Calculations on interstitial W in α-Al2O3 [R-3c] (net spin 0 μB at charge +4 and 1 μB at charge +3) with r2SCAN (remark: the same atoms are lower as another defect; one charge is never the lowest (negative U); the spin is unsure; it has rearranged away from the named sites; such values missed their lab check) yield a reorganization energy in charge state +4, from the optimized geometry of charge state +3 of 1.12 eV, a SHR in charge state +4, from the geometry of charge state +3 of 19, an energy of the effective phonon mode at charge +4, 1D configuration coordinate for the +4/+3 transition of 46 meV, a reorganization energy in charge state +3, from the optimized geometry of charge state +4 of 1.13 eV, a SHR in charge state +3, from the geometry of charge state +4 of 19 and an energy of the effective phonon mode at charge +3, 1D configuration coordinate for the +4/+3 transition of 47 meV.
With HSE06, we obtain for a substitutional Tc impurity at the Ti site in rutile TiO2 (net spin 1 μB at charge +2 and 2 μB at charge +1) (remark: depends on the cell's size; such values missed their lab check) a reorganization energy in charge state +2, from the optimized geometry of charge state +1 of 0.90 eV, a SHR in charge state +2, from the geometry of charge state +1 of 21, an energy of the effective phonon mode at charge +2, 1D configuration coordinate for the +2/+1 transition of 35 meV, a reorganization energy in charge state +1, from the optimized geometry of charge state +2 of 0.94 eV, a SHR in charge state +1, from the geometry of charge state +2 of 23 and an energy of the effective phonon mode at charge +1, 1D configuration coordinate for the +2/+1 transition of 34 meV.
With HISS, we obtain for a substitutional Sb impurity at the Hf site in HfZrO4 [Pc] (net spin 0 μB at charge -3 and 1 μB at charge -4, in a metastable form at charge -4) (remark: one charge is never the lowest (negative U); the same atoms are lower as another defect; from an extrapolated curve; such values missed their lab check) a reorganization energy in charge state -4, from the optimized geometry of charge state -3 of 1.59 eV and a SHR in charge state -4, from the geometry of charge state -3 of 53.
Calculations on a substitutional Ti impurity at the Si site paired with interstitial H in 4H-SiC (on the quasi-cubic site of Si, net spin 0 μB at charge +1 and 1 μB at charge 0) with r2SCAN (remark: one charge is never the lowest (negative U); such values missed their lab check) yield a reorganization energy in charge state +1, from the optimized geometry of charge state 0 of 0.62 eV and a reorganization energy in charge state 0, from the optimized geometry of charge state +1 of 0.52 eV.
Calculations on a substitutional C impurity at the O site in periclase (MgO) (net spin 1 μB at charge +3 and 2 μB at charge +2, in a metastable form at charge +3) with r2SCAN (remark: it has rearranged away from the named sites; one charge is never the lowest (negative U); such values missed their lab check) yield a reorganization energy in charge state +2, from the optimized geometry of charge state +3 of 2.35 eV.
With DD-r2SCAN, we obtain for a substitutional Mn impurity at the B site in cubic BAs (net spin 4 μB at charge 0 and 5 μB at charge -1) (remark: such values missed their lab check) a reorganization energy in charge state 0, from the optimized geometry of charge state -1 of 0.09 eV, a SHR in charge state 0, from the geometry of charge state -1 of 4.1, an energy of the effective phonon mode at charge 0, 1D configuration coordinate for the 0/-1 transition of 21 meV, a reorganization energy in charge state -1, from the optimized geometry of charge state 0 of 0.09 eV, a SHR in charge state -1, from the geometry of charge state 0 of 4.3 and an energy of the effective phonon mode at charge -1, 1D configuration coordinate for the 0/-1 transition of 22 meV.
Calculations on Ru on Cd's site in zinc-blende CdTe [F-43m] (net spin 0 μB at charge +2 and 1 μB at charge +1) with HSE06 (remark: such values missed their lab check) yield a reorganization energy in charge state +2, from the optimized geometry of charge state +1 of 0.28 eV, a SHR in charge state +2, from the geometry of charge state +1 of 32, an energy of the effective phonon mode at charge +2, 1D configuration coordinate for the +2/+1 transition of 8 meV, a reorganization energy in charge state +1, from the optimized geometry of charge state +2 of 0.30 eV, a SHR in charge state +1, from the geometry of charge state +2 of 32 and an energy of the effective phonon mode at charge +1, 1D configuration coordinate for the +2/+1 transition of 9 meV.
With DD-r2SCAN, we obtain for W on Hf's site next to a vacancy of O in monoclinic HfO2 [P21/c] (on the O site with 3 Hf neighbours at a mean 2.08 Å, net spin 2 μB at charge +2 and 1 μB at charge +1, in a metastable form at charge +2 and +1) (remark: such values missed their lab check) a reorganization energy in charge state +2, from the optimized geometry of charge state +1 of 0.96 eV, a SHR in charge state +2, from the geometry of charge state +1 of 34, an energy of the effective phonon mode at charge +2, 1D configuration coordinate for the +2/+1 transition of 22 meV, a reorganization energy in charge state +1, from the optimized geometry of charge state +2 of 1.01 eV, a SHR in charge state +1, from the geometry of charge state +2 of 35 and an energy of the effective phonon mode at charge +1, 1D configuration coordinate for the +2/+1 transition of 23 meV.
With r2SCAN, we obtain for the Be–vacancy pair in C [Fd-3m] (net spin 0 μB at charge 0 and 1 μB at charge -1) (remark: such values missed their lab check) a reorganization energy in charge state 0, from the optimized geometry of charge state -1 of 0.16 eV, a SHR in charge state 0, from the geometry of charge state -1 of 4.2, an energy of the effective phonon mode at charge 0, 1D configuration coordinate for the 0/-1 transition of 39 meV, a reorganization energy in charge state -1, from the optimized geometry of charge state 0 of 0.07 eV, a SHR in charge state -1, from the geometry of charge state 0 of 1.5 and an energy of the effective phonon mode at charge -1, 1D configuration coordinate for the 0/-1 transition of 45 meV.
With DD-r2SCAN, we obtain for a substitutional Ni impurity at the Y site in cubic Y2O3 [Ia-3] (on the Y site with 6 O neighbours at a mean 2.28 Å, net spin 2 μB at charge -1 and 1 μB at charge -2, in a metastable form at charge -2) (remark: from an extrapolated curve; such values missed their lab check) a reorganization energy in charge state -2, from the optimized geometry of charge state -1 of 1.84 eV.
Calculations on a substitutional Pd impurity at the In site in bixbyite In2O3 [Ia-3] (on the In site with 6 O neighbours at a mean 2.18 Å, net spin 0 μB at charge +1 and 1 μB at charge 0) with HISS (remark: such values missed their lab check) yield a reorganization energy in charge state +1, from the optimized geometry of charge state 0 of 1.37 eV, a SHR in charge state +1, from the geometry of charge state 0 of 26, an energy of the effective phonon mode at charge +1, 1D configuration coordinate for the +1/0 transition of 49 meV, a reorganization energy in charge state 0, from the optimized geometry of charge state +1 of 1.38 eV, a SHR in charge state 0, from the geometry of charge state +1 of 33 and an energy of the effective phonon mode at charge 0, 1D configuration coordinate for the +1/0 transition of 39 meV.
Calculations on a vacancy of O in rutile SnO2 [P42/mnm] (net spin 0 μB at charge +2 and 1 μB at charge +1) with HSE06 (remark: from an extrapolated curve; such values missed their lab check) yield a reorganization energy in charge state +1, from the optimized geometry of charge state +2 of 0.72 eV and a SHR in charge state +1, from the geometry of charge state +2 of 24.
Calculations on B on Si's site next to Si on N's site in beta-Si3N4 [P63/m] (on the N site with 3 Si neighbours at a mean 1.73 Å, net spin 1 μB at charge +1 and 0 μB at charge 0) with HISS (remark: the same atoms are lower as another defect; such values missed their lab check) yield a reorganization energy in charge state +1, from the optimized geometry of charge state 0 of 1.06 eV, a SHR in charge state +1, from the geometry of charge state 0 of 13, an energy of the effective phonon mode at charge +1, 1D configuration coordinate for the +1/0 transition of 72 meV, a reorganization energy in charge state 0, from the optimized geometry of charge state +1 of 1.21 eV, a SHR in charge state 0, from the geometry of charge state +1 of 13 and an energy of the effective phonon mode at charge 0, 1D configuration coordinate for the +1/0 transition of 89 meV.
With HSE06, we obtain for a S-on-Zn antisite defect in sphalerite (ZnS) (net spin 1 μB at charge +1 and 0 μB at charge 0) (remark: such values missed their lab check) a reorganization energy in charge state +1, from the optimized geometry of charge state 0 of 0.51 eV, a SHR in charge state +1, from the geometry of charge state 0 of 32, an energy of the effective phonon mode at charge +1, 1D configuration coordinate for the +1/0 transition of 14 meV, a reorganization energy in charge state 0, from the optimized geometry of charge state +1 of 0.61 eV, a SHR in charge state 0, from the geometry of charge state +1 of 25 and an energy of the effective phonon mode at charge 0, 1D configuration coordinate for the +1/0 transition of 22 meV.
With HSE06, we obtain for a substitutional F impurity at the O site paired with a Zn vacancy defect in wurtzite ZnO [P63mc] (net spin 1 μB at charge 0 and 0 μB at charge -1) (remark: such values missed their lab check) a reorganization energy in charge state 0, from the optimized geometry of charge state -1 of 0.54 eV, a SHR in charge state 0, from the geometry of charge state -1 of 17, an energy of the effective phonon mode at charge 0, 1D configuration coordinate for the 0/-1 transition of 25 meV, a reorganization energy in charge state -1, from the optimized geometry of charge state 0 of 0.86 eV, a SHR in charge state -1, from the geometry of charge state 0 of 24 and an energy of the effective phonon mode at charge -1, 1D configuration coordinate for the 0/-1 transition of 31 meV.
With HISS, we obtain for Ir at a substitutional site in diamond cubic Si [Fd-3m] (net spin 0 μB at charge +1 and 1 μB at charge 0) (remark: such values missed their lab check) a reorganization energy in charge state +1, from the optimized geometry of charge state 0 of 0.16 eV, a SHR in charge state +1, from the geometry of charge state 0 of 9.6, an energy of the effective phonon mode at charge +1, 1D configuration coordinate for the +1/0 transition of 17 meV, a reorganization energy in charge state 0, from the optimized geometry of charge state +1 of 0.17 eV, a SHR in charge state 0, from the geometry of charge state +1 of 9.7 and an energy of the effective phonon mode at charge 0, 1D configuration coordinate for the +1/0 transition of 17 meV.
Calculations on S on Ge's site next to a vacancy of Ge in diamond-cubic Ge [Fd-3m] (net spin 0 μB at charge 0 and 1 μB at charge -1) with HSE06 (remark: the spin is unsure; depends on the cell's size; such values missed their lab check) yield a reorganization energy in charge state 0, from the optimized geometry of charge state -1 of 0.06 eV, a SHR in charge state 0, from the geometry of charge state -1 of 6.9, an energy of the effective phonon mode at charge 0, 1D configuration coordinate for the 0/-1 transition of 9 meV, a reorganization energy in charge state -1, from the optimized geometry of charge state 0 of 0.09 eV, a SHR in charge state -1, from the geometry of charge state 0 of 11 and an energy of the effective phonon mode at charge -1, 1D configuration coordinate for the 0/-1 transition of 9 meV.
Calculations on a substitutional N impurity at the As site paired with interstitial H in zinc blende GaAs [F-43m] (net spin 1 μB at charge 0 and 0 μB at charge -1, in a metastable form at charge 0) with DD-r2SCAN (remark: from an extrapolated curve; such values missed their lab check) yield a reorganization energy in charge state 0, from the optimized geometry of charge state -1 of 0.81 eV.
Calculations on an In vacancy defect paired with interstitial H in InGaZnO4 [P2/m] (with its cations ordered, on the In site with 6 O neighbours at a mean 2.19 Å, net spin 1 μB at charge +1 and 0 μB at charge 0) with HISS (remark: one charge is never the lowest (negative U); such values missed their lab check) yield a reorganization energy in charge state +1, from the optimized geometry of charge state 0 of 1.62 eV, a SHR in charge state +1, from the geometry of charge state 0 of 49, an energy of the effective phonon mode at charge +1, 1D configuration coordinate for the +1/0 transition of 30 meV, a reorganization energy in charge state 0, from the optimized geometry of charge state +1 of 1.69 eV, a SHR in charge state 0, from the geometry of charge state +1 of 50 and an energy of the effective phonon mode at charge 0, 1D configuration coordinate for the +1/0 transition of 31 meV.
With HISS, we obtain for Cu on Ga's site in zinc-blende GaSb [F-43m] (net spin 1 μB at charge -1 and 0 μB at charge -2) (remark: depends on the cell's size; such values missed their lab check) a reorganization energy in charge state -1, from the optimized geometry of charge state -2 of 0.04 eV, a SHR in charge state -1, from the geometry of charge state -2 of 3.6, an energy of the effective phonon mode at charge -1, 1D configuration coordinate for the -1/-2 transition of 11 meV, a reorganization energy in charge state -2, from the optimized geometry of charge state -1 of 0.05 eV, a SHR in charge state -2, from the geometry of charge state -1 of 4.2 and an energy of the effective phonon mode at charge -2, 1D configuration coordinate for the -1/-2 transition of 12 meV.
With DD-r2SCAN, we obtain for interstitial N in wurtzite AlN [P63mc] (net spin 1 μB at charge 0 and 0 μB at charge -1) (remark: such values missed their lab check) a reorganization energy in charge state 0, from the optimized geometry of charge state -1 of 1.37 eV, a SHR in charge state 0, from the geometry of charge state -1 of 31, an energy of the effective phonon mode at charge 0, 1D configuration coordinate for the 0/-1 transition of 40 meV, a reorganization energy in charge state -1, from the optimized geometry of charge state 0 of 1.33 eV, a SHR in charge state -1, from the geometry of charge state 0 of 20 and an energy of the effective phonon mode at charge -1, 1D configuration coordinate for the 0/-1 transition of 63 meV.
With DD-r2SCAN, we obtain for a substitutional C impurity at the N site in c-BN (net spin 1 μB at charge 0 and 0 μB at charge -1) (remark: from an extrapolated curve; such values missed their lab check) a reorganization energy in charge state 0, from the optimized geometry of charge state -1 of 0.75 eV and a SHR in charge state 0, from the geometry of charge state -1 of 6.5.
With DD-r2SCAN, we obtain for a substitutional Cl impurity at the S site in 2H-WS2 [P63/mmc] (net spin 0 μB at charge +1 and 1 μB at charge 0) (remark: from an extrapolated curve; such values missed their lab check) a reorganization energy in charge state 0, from the optimized geometry of charge state +1 of 0.15 eV and a SHR in charge state 0, from the geometry of charge state +1 of 9.3.
With HSE06, we obtain for P on N's site next to a vacancy of N in wurtzite GaN [P63mc] (net spin 0 μB at charge +3 and 1 μB at charge +2) (remark: one charge is never the lowest (negative U); such values missed their lab check) a reorganization energy in charge state +3, from the optimized geometry of charge state +2 of 0.82 eV, a SHR in charge state +3, from the geometry of charge state +2 of 38, an energy of the effective phonon mode at charge +3, 1D configuration coordinate for the +3/+2 transition of 19 meV, a reorganization energy in charge state +2, from the optimized geometry of charge state +3 of 0.92 eV, a SHR in charge state +2, from the geometry of charge state +3 of 40 and an energy of the effective phonon mode at charge +2, 1D configuration coordinate for the +3/+2 transition of 20 meV.